Simulation summary

Formula; Symmetry; System; Theory; Remark; Result
Ta3Ge; I-4, no. 82; dilute limit of As doping; r2SCAN; "it replaces Ge; with a chemical potential of -1.24 eV for the replaced atom"; heat of solution from its element -1.61 eV
Sn3PdSr; I4mm, no. 107; dilute limit of Te doping; r2SCAN; "it replaces Sn; with a chemical potential of -0.09 eV for the replaced atom"; heat of solution from its element -0.38 eV
Al12Mn5Eu2; R-3m, no. 166; dilute limit of Ru doping; r2SCAN; "it replaces Mn; with a chemical potential of -0.49 eV for the replaced atom"; heat of solution from its element -1.78 eV
ZrMn6Ge6; P6/mmm; dilute P solute; r2SCAN; "it replaces Ge; with a chemical potential of 0.0 eV for the replaced atom"; heat of solution from its element -0.63 eV
CsCl-type AlSc; -; dilute limit of Cu doping; r2SCAN; "it replaces Al; with a chemical potential of -0.76 eV for the replaced atom"; heat of solution from its element -0.36 eV
Hf2C; Fd-3m, no. 227; dilute limit of Cr doping; r2SCAN; "it replaces Hf; with a chemical potential of 0.0 eV for the replaced atom"; heat of solution from its element 2.00 eV
Nb3B2; P4/mbm, no. 127; dilute limit of Al doping; r2SCAN; "it replaces Nb; with a chemical potential of -0.16 eV for the replaced atom"; heat of solution from its element 0.20 eV
CoB; Pnma; dilute Si solute; r2SCAN; "it replaces B; with a chemical potential of -0.57 eV for the replaced atom"; heat of solution from its element 0.82 eV
delta-TaN; Fm-3m; dilute F solute on N's site; r2SCAN; with a chemical potential of -1.9 eV for the replaced atom; heat of solution from its element -2.17 eV
Fe2MnAl; I4mm; dilute Zn solute; r2SCAN; "it replaces Mn; with a chemical potential of -0.05 eV for the replaced atom"; heat of solution from its element -0.07 eV
cubic titanium trialuminide; -; dilute limit of Si doping; r2SCAN; "it replaces Al; with a chemical potential of -0.22 eV for the replaced atom"; heat of solution from its element 0.34 eV
Ga2Rh2Sr; Fddd, no. 70; dilute limit of Cu doping; r2SCAN; "it replaces Rh; with a chemical potential of -1.02 eV for the replaced atom"; heat of solution from its element 0.55 eV
epsilon-tungsten hemicarbide; -; dilute limit of Mo doping; r2SCAN; "it replaces W; with a chemical potential of 0.0 eV for the replaced atom"; heat of solution from its element -0.23 eV
face-centered cubic gold; -; dilute limit of Ti doping; r2SCAN; it replaces Au; "heat of solution from its element -1.10 eV; heat of solution at saturation 0.43 eV; change of volume -1.4 Å³ per solute atom; solute moment 0.7 μB; strongest binding with a neighbouring vacancy -0.14 eV"
Sn2Ni4Ca; I4/mcm, no. 140; dilute limit of Mn doping; r2SCAN; "it replaces Sn; with a chemical potential of -0.72 eV for the replaced atom"; heat of solution from its element 0.08 eV
Rh3La4; I-43d, no. 220; dilute limit of Si doping; r2SCAN; "it replaces Rh; with a chemical potential of -1.44 eV for the replaced atom"; heat of solution from its element -1.10 eV